Simulation summary

[r²SCAN] trigonal Sr₂Mg₆Sn₃ (P31m): D(E) averaged from about 0.4 eV below to about 0.4 eV above E_F = 0.302 states/eV per atom
[PBEsol] orthorhombic ScSbTe (Pnma): D(E) averaged from about 0.4 eV below to about 0.4 eV above E_F = 0.125 states/eV per atom
[HISS] cubic ZrRhNiIn (F4̄3m), substitutional silver impurity at the indium site, on 1 of 8 sublattice sites: D(E) averaged from about 0.4 eV below to about 0.4 eV above E_F = 0.548 states/eV per atom
[SCAN+rVV10] tetragonal TaVMn₂Ir₂Al₂ (P4̄m2), neutral antisite manganese on the tantalum sublattice, 32-site supercell (remark: doubtful: the run may have ended in a false, metastable or unconverged electronic or spin state): D(E) averaged from about 0.4 eV below to about 0.4 eV above E_F = 0.391 states/eV per atom, spin polarisation of the electronic states near the Fermi level = -40.43 %, net spin magnetisation per cell = 7.969 μB, largest single-site spin moment (m_max) = 3.727 μB
[SG4] tetragonal Lu₂Ni₂In (P4/mbm): D(E) averaged from about 0.4 eV below to about 0.4 eV above E_F = 0.691 states/eV per atom
[r2SCAN+rVV10] hexagonal W₂TiMoTe₈ (P6̄m2), neutral tellurium self-interstitial, 36-site supercell (remark: doubtful: the cells may differ in a second way, such as a distortion that only some of them made, so their differences needn't come from the stated change): D(E) averaged from about 0.4 eV below to about 0.4 eV above E_F = 0.216 states/eV per atom
[SCAN+rVV10] 6R-tantalum diselenide: D(E) averaged from about 0.4 eV below to about 0.4 eV above E_F = 0.536 states/eV per atom
[r2SCAN+SOC] tetragonal BaMg₂PtSi (I4mm), neutral magnesium-site vacancy, 25-site supercell (remark: doubtful: the average over energy may be far from the value at the Fermi level itself, and can even change the other way): D(E) averaged from about 0.4 eV below to about 0.4 eV above E_F = 0.477 states/eV per atom
[LDA] monoclinic Si₅C (P2/m), substitutional arsenic impurity at the silicon site (site 3 of 5), on 1 of 20 sublattice sites: D(E) averaged from about 0.4 eV below to about 0.4 eV above E_F = 0.125 states/eV per atom
[PBEsol] Sr2Ir3AgGa4 (C222), Al substituting for Ga (site 3 of 3), 1 in 12: D(E) averaged from about 0.4 eV below to about 0.4 eV above E_F = 0.466 states/eV per atom
[HSE06] tetragonal La₂IrRhP₂O₂ (P4̄m2): D(E) averaged from about 0.4 eV below to about 0.4 eV above E_F = 0.315 states/eV per atom
[BEEF-vdW] D022 TiAl3 (I4/mmm), Co substituting for Al (site 1 of 2), 1 in 27: D(E) averaged from about 0.4 eV below to about 0.4 eV above E_F = 0.574 states/eV per atom, spin polarisation of the electronic states near the Fermi level = -5.53 %, net spin magnetisation per cell = 2.465 μB, largest single-site spin moment (m_max) = 1.631 μB
[AM05] cubic AuSnSb (F4̄3m) (remark: doubtful): D(E) averaged from about 0.4 eV below to about 0.4 eV above E_F = 0.472 states/eV per atom
[PBEsol] hexagonal FeCo₅ (P6̄2m): D(E) averaged from about 0.4 eV below to about 0.4 eV above E_F = 1.291 states/eV per atom, spin polarisation of the electronic states near the Fermi level = -27.93 %, largest single-site spin moment (m_max) = 2.392 μB
[HSE06] SrHfP2 (R3m), neutral Li interstitial, 28-atom cell: D(E) averaged from about 0.4 eV below to about 0.4 eV above E_F = 0.151 states/eV per atom
[MVS] tetragonal Mg₅PtZn₄ (P4/mmm) (remark: doubtful): D(E) averaged from about 0.4 eV below to about 0.4 eV above E_F = 0.240 states/eV per atom
[mBEEF] trigonal HfTaS₂Se₂ (P3m1): D(E) averaged from about 0.4 eV below to about 0.4 eV above E_F = 0.336 states/eV per atom
[MS-B86bl] Ti2W5 (R-3m), Ta substituting for W (next to 6 Ti and 8 W), 2.86% Ta: D(E) averaged from about 0.4 eV below to about 0.4 eV above E_F = 0.858 states/eV per atom
[SCAN+rVV10] monoclinic Mg₃ZnIn (C2/m), neutral magnesium-site vacancy (next to 1 In, 7 Mg and 5 Zn), 30-site supercell: D(E) averaged from about 0.4 eV below to about 0.4 eV above E_F = 0.355 states/eV per atom
[PBEsol] tetragonal ZrTiNi₂Ge₄ (P4mm), substitutional arsenic impurity at the germanium site (site 1 of 3), on 1 of 16 sublattice sites: D(E) averaged from about 0.4 eV below to about 0.4 eV above E_F = 0.669 states/eV per atom
[r²SCAN] RuN2 (Pnnm): D(E) averaged from about 0.4 eV below to about 0.4 eV above E_F = 0.437 states/eV per atom
[SOGGA11] hexagonal Ti₂Sn (P6₃/mmc), substitutional calcium impurity at the tin site, on 1 of 12 sublattice sites (remark: doubtful: the average over energy may be far from the value at the Fermi level itself, and can even change the other way): D(E) averaged from about 0.4 eV below to about 0.4 eV above E_F = 1.035 states/eV per atom
[HSEsol] Cr (Pm-3n), Si substituting for Cr (14-fold site), 1 in 32: D(E) averaged from about 0.4 eV below to about 0.4 eV above E_F = 0.435 states/eV per atom
[r²SCAN] cubic Fe₇InN₂ (Fm3̄m): D(E) averaged from about 0.4 eV below to about 0.4 eV above E_F = 0.663 states/eV per atom, spin polarisation of the electronic states near the Fermi level = -74.05 %, largest single-site spin moment (m_max) = 3.172 μB
[GAM] Ti3TaN (Pm-3m), neutral N vacancy, 40-atom cell: D(E) averaged from about 0.4 eV below to about 0.4 eV above E_F = 0.749 states/eV per atom
[r2SCAN+SOC] beta-PdCu, substitutional tungsten impurity at the copper site, on 1 of 16 sublattice sites: D(E) averaged from about 0.4 eV below to about 0.4 eV above E_F = 0.400 states/eV per atom
[SG4] tetragonal Hf₃RuCu₂ (P4/mmm), neutral hafnium-site vacancy (next to 8 Cu), 24-site supercell: D(E) averaged from about 0.4 eV below to about 0.4 eV above E_F = 0.765 states/eV per atom
[PBEsol] tetragonal Sc₃CoAu₂ (P4/mmm), substitutional zinc impurity at the gold site, with 12.5% zinc: D(E) averaged from about 0.4 eV below to about 0.4 eV above E_F = 0.741 states/eV per atom, spin polarisation of the electronic states near the Fermi level = -0.79 %
[HISS] trigonal TiMo₃Ga₂C₂ (P3m1), substitutional tungsten impurity at the molybdenum site (site 2 of 3), on 1 of 12 sublattice sites: D(E) averaged from about 0.4 eV below to about 0.4 eV above E_F = 0.319 states/eV per atom
[r²SCAN] monoclinic Y₃Ir₇Ni₂ (C2/m), neutral yttrium-site vacancy (20-fold site), 36-site supercell: D(E) averaged from about 0.4 eV below to about 0.4 eV above E_F = 0.844 states/eV per atom
[r²SCAN] GeSi9C2 (Pmm2), neutral Si vacancy (site 9 of 9), 48-atom cell: D(E) averaged from about 0.4 eV below to about 0.4 eV above E_F = 0.086 states/eV per atom
[PBEsol] monoclinic LaAg₂O₄ (C2/c), neutral antisite silver on the lanthanum sublattice, 28-site supercell: D(E) averaged from about 0.4 eV below to about 0.4 eV above E_F = 0.393 states/eV per atom